DFT results

slab model of the orthorhombic Pca21 Hf₀.₅Zr₀.₅O₂ (101) surface (free-standing, 8 cation layers), [001] polar axis, layer-by-layer Hf/Zr ordering, peroxide-type O adsorption on both faces (1 added O per face per 37 Å²) | HSE06 on r2SCAN+rVV10 geometries (remark: not checked against measurements) | E_rel of the parent crystal (reference: bulk monoclinic P21/c) 66.5 meV per cation
slab model of the orthorhombic Pca21 ZrO₂ (101) surface (free-standing, 5 cation layers), bulk polarization along c, pristine surfaces | r2SCAN+rVV10 (remark: not checked against measurements) | E_rel of the parent crystal (reference: bulk monoclinic P21/c) 34.8 meV per cation